Calculated properties

1. clean NiSi(010) surface (indexed in Pnma with b as the shortest axis), surface Si atom (bonded to 2 Ni and Si, and to 2 O of the adsorbate; 0.3 Å above the adsorbate-free surface's top heavy atom) beside reacted O3 (split into O (on Si) and 2 × O (on Ni and Si)), at a coverage of 0.89/nm²: r2SCAN ΔSCF on r2SCAN+rVV10 geometries (remark: its lab check passed, but had no case like this; the thin slab distorts; the surface is metastable, as it has a lower form; other products may be lower) Si 2p3/2 core-level binding energy relative to EF (calibrated against one experimental peak) 100.69 eV, Si 2p3/2 BE shift from the substrate signal 1.13 eV, initial-state Si 2p3/2 chemical shift referenced to the substrate signal 0.78 eV, final-state contribution to the Si 2p3/2 core-level shift relative to the substrate peak 0.35 eV
2. gaseous methylgallium (GaMe), Ga atom (bonded to C), free gas-phase molecule: HSE06 ΔSCF on r2SCAN+rVV10 geometries (remark: its lab check passed, but lacked some of these elements) Ga 2p3/2 core-level shift (CLS) from gallium coordinated to 3 C in an isolated GaMe3 molecule 1.16 eV
3. amorphous WO3 with 4.1 OH per nm² (a model of tungsten's native oxide), reaction O-H* + HfCl4 → O-HfCl3* + HCl at a full inhibitor layer of (dimethylamino)trimethylsilane (bound by SiMe3(NMe2) + H* → SiC3H9* + C2H7N; 2.7 per nm²), 1.46 nm² cell: optB88-vdW//r2SCAN+rVV10 (remark: not checked against measurements; from a constrained structure, not a true saddle; one patch of a glass that a learned potential made; the true top may be higher) ETS − E(separated reactants) 1.32 eV, surface reaction barrier starting from the adsorbed state 1.86 eV, increase in TS energy caused by the inhibitor, relative to the uninhibited surface, each at its best site 2.10 eV
4. amorphous In-Ga-O with In:Ga = 1:1, O atom (bonded to 3 In and 1 Ga; 3.45 Å from the defect) at interstitial H (charge +1; as a hydroxyl; nearest metals Ga at 2.4 Å, In at 2.6 Å, Ga at 2.9 Å, In at 3.0 Å and In at 3.2 Å): HSE06 on r2SCAN geometries (remark: such values missed their lab check; a learned potential made the glass) C_Q(¹⁷O) -2.40 MHz
5. hexagonal LiCaPb (space group No. 187), r2SCAN-relaxed structure: HSE06 + Boltzmann transport with a constant mean free path (remark: the same calculation in r2SCAN missed its lab check) ordinary RH (B ∥ a, B → 0, 295 K) 14.1 ×10⁻¹⁰ m³/C, ordinary Hall coefficient R0 in the low-field limit (T = 295 K, H ∥ c, negative for electrons) 15.9 ×10⁻¹⁰ m³/C, ordinary Hall effect (OHE) coefficient averaged over orientations at 295 K (weak field, negative for electrons) 14.7 ×10⁻¹⁰ m³/C
6. the reaction SiH2OC(CH3)(CHC(CH3)(O))* → acac* + SiH2* on Ru(0001), acac: acetylacetonate: rev-vdW-DF2 O-Si bond length in the transition state (breaking bond) 2.42 Å, ν‡ (magnitude of the imaginary frequency, fixed slab) 150 1/cm, net Bader charge on the adsorbate in the activated complex -0.31 e, ZPE correction to Ea,fwd -0.06 eV
7. isolated neutral Zn–Sn atom pair, lowest-lying state found, measured from the free-atom dissociation limit: scalar-relativistic r2SCAN (remark: not checked against measurements) interaction energy at a separation of 0.7 Å 695.7 eV, interaction energy at a separation of 0.8 Å 428.6 eV, interaction energy at a separation of 0.9 Å 270.4 eV, interaction energy at a separation of 1 Å 168.7 eV, interaction energy at a separation of 1.1 Å 105.1 eV, interaction energy at a separation of 1.2 Å 66.19 eV
8. gas-phase reaction BCl2(NCO) → BCl2 + NCO: a collision-limit estimate on ωB97M-V//PBE0-D3(BJ) (remark: not checked against measurements) log10(k∞,max/s⁻¹) at 200 °C -43.1, log10(k∞,max/s⁻¹) at 300 °C -32.3, log10(k∞,max/s⁻¹) at 400 °C -24.8